Calculated properties

Within GGA-PBE, CoPdSi2 [P21/m] is found to have a min. internuclear distance of 2.270 angstrom. YIn2GaN4 [Cm] was studied in r²SCAN, where its min. internuclear distance equals 1.939 angstrom. Within GGA-PBE, HfZrO4 (hafnium zirconate) [P21] is found to have a min. internuclear distance of 2.044 angstrom. Within GGA-PBEsol, AgAl3 [C2/m] is found to have a min. internuclear distance of 2.734 angstrom. Within r²SCAN, ScIn2AlN4 [Cm] is found to have a min. internuclear distance of 1.906 angstrom. HfTiGeSi3 [C2] was studied in LDA, where its min. internuclear distance equals 2.561 angstrom. Within GGA-PBEsol, Pd2GeSi [P21] is found to have a min. internuclear distance of 2.428 angstrom. Within GGA-PBE, Nb2S5 [C2] is found to have a min. internuclear distance of 2.254 angstrom. Within GGA-PBEsol, CoPdGeSi [P21] is found to have a min. internuclear distance of 2.391 angstrom. The (010) surface plane of BiSb3S2Te4 [Cm] (6.3-Å-thick slab) was studied in LDA, where its min. internuclear distance equals 2.402 angstrom. Within GGA-PBE, W2Mo5 [C2/m] is found to have a min. internuclear distance of 2.739 angstrom. LiSbSe2 [Cm] was studied in LDA, where its min. internuclear distance equals 2.535 angstrom. In4AlP3As2 [Cm] was studied in GGA-PBEsol, where its min. internuclear distance equals 2.371 angstrom. Within r²SCAN, AlTaO4 (aluminum orthotantalate) [C2/m] is found to have a min. internuclear distance of 1.811 angstrom. Within GGA-PBEsol, NaLiY2Se4 [C2/m] is found to have a min. internuclear distance of 2.828 angstrom. Within GGA-PBE, Sc3InN4 [C2/m] is found to have a min. internuclear distance of 2.217 angstrom. Within GGA-PBE, Sb2SeTe2 [Pm] is found to have a min. internuclear distance of 2.776 angstrom. Within GGA-PBEsol, monoclinic Nb6C5 [C2/m] is found to have a min. internuclear distance of 2.101 angstrom. Na5Cl3Br2 [C2/m] was studied in GGA-PBEsol, where its min. internuclear distance equals 2.768 angstrom. AgGaSeTe [Cm] was studied in GGA-PBEsol, where its min. internuclear distance equals 2.601 angstrom. YTaO4 (yttrium orthotantalate) [P21] was studied in GGA-PBEsol, where its min. internuclear distance equals 1.969 angstrom. Within GGA-PBE, Ge2STe [Cm] is found to have a min. internuclear distance of 2.499 angstrom. Within r²SCAN, BaN2 (barium diazenide) [C2/c] is found to have a min. internuclear distance of 1.226 angstrom. The (110) surface plane of L10 AuAg (8.2-Å-thick slab) was studied in GGA-PBE (remark: doubtful), where its min. internuclear distance equals 2.880 angstrom.